DFT results

optB86b-vdW on r2SCAN geometries gives In migration by the vacancy mechanism in NbB2 in P6/mmm (on Nb's site, paired with a vacancy of Nb) (remark: not checked against measurements) a vacancy–solute binding energy, positive for attraction of 0.19 eV. PBEsol on r2SCAN geometries gives Li migration by the vacancy mechanism in ScAl in Pm-3m (on Sc's site, paired with a vacancy of Sc) (remark: not checked against measurements) a vacancy–solute binding energy, positive for attraction of 0.02 eV. r2SCAN gives palladium diffusing by the vacancy mechanism in hexagonal titanium silicocarbide in P6_3/mmc (Si-site substitutional–vacancy pair, vacancy also on the Si site) (remark: not checked against measurements) a vacancy–solute binding energy, positive for attraction of -0.03 eV. r2SCAN gives magnesium diffusing by the vacancy mechanism in hexagonal Ti2AlC (titanium aluminum carbide) in P6_3/mmc (Al-site substitutional–vacancy pair, vacancy also on the Al site) (remark: not checked against measurements) a vacancy–solute binding energy, positive for attraction of 0.01 eV. r2SCAN predicts that iron diffusing by the vacancy mechanism in hexagonal molybdenum phosphide in P-6m2 (P-site substitutional–vacancy pair, vacancy also on the P site) (remark: not checked against measurements) has a vacancy–solute binding energy, positive for attraction of 0.00 eV. optB86b-vdW on r2SCAN geometries gives tantalum diffusing by the vacancy mechanism in hexagonal Ti2AlN (titanium aluminum nitride) in P6_3/mmc (Al-site substitutional–vacancy pair, vacancy also on the Al site) (remark: not checked against measurements) a vacancy–solute binding energy, positive for attraction of 0.01 eV. RPBE on r2SCAN geometries gives rhenium diffusing by the vacancy mechanism in cubic ruthenium monosilicide in Pm-3m (Ru-site substitutional–vacancy pair, vacancy also on the Ru site) (remark: not checked against measurements) a vacancy–solute binding energy, positive for attraction of -0.12 eV. optB86b-vdW on r2SCAN geometries gives vanadium diffusing by the vacancy mechanism in orthorhombic titanium disilicide in Cmcm (substituting for Ti, with an Ti vacancy partner, cell setting a < c < b) (remark: not checked against measurements) a vacancy–solute binding energy, positive for attraction of 0.12 eV. PBEsol on r2SCAN geometries gives gold diffusing by the vacancy mechanism in hexagonal niobium disilicide in P6_222 (Si-site substitutional–vacancy pair, vacancy also on the Si site) (remark: not checked against measurements) a vacancy–solute binding energy, positive for attraction of 0.17 eV. PBEsol on r2SCAN geometries gives Re migration by the vacancy mechanism in Ru2Al3 in I4/mmm (on Al's site, paired with a vacancy of Al) (remark: not checked against measurements) a vacancy–solute binding energy, positive for attraction of 0.40 eV. PBEsol on r2SCAN geometries gives palladium diffusing by the vacancy mechanism in cubic rhodium aluminide in Pm-3m (Al-site substitutional–vacancy pair, vacancy also on the Al site) (remark: not checked against measurements; may not be converged with the cell's size) a vacancy–solute binding energy, positive for attraction of -0.17 eV. PBEsol on r2SCAN geometries predicts that rhodium diffusing by the vacancy mechanism in cubic intermetallic OsAl in Pm-3m (Os-site substitutional–vacancy pair, vacancy also on the Os site) (remark: not checked against measurements) has a vacancy–solute binding energy, positive for attraction of 0.12 eV.